Calculated properties

ωB97M-V//ωB97X-D3(BJ) gives gaseous InF (name: indium monofluoride) an In 5p weight in the excess-electron MO of the relaxed anion of 95 % and an RMS radius of the excess-electron orbital in the relaxed anion of 3.0 Å.
ωB97M-V//ωB97X-D3(BJ) gives gaseous InEt2(hmds) (name: (bis(trimethylsilyl)amido)diethylindium (INCA-1)) an In 5p weight in the excess-electron MO of the relaxed anion of 50 %, an In 5s weight in the excess-electron MO of the relaxed anion of 19 %, a C 2p weight in the excess-electron MO of the relaxed anion of 12 %, a H 1s weight in the excess-electron MO of the relaxed anion of 4 %, a residual weight of the relaxed anion's extra-electron orbital after projecting out the occupied free-atom shells of 6 % and an RMS radius of the excess-electron orbital in the relaxed anion of 2.2 Å.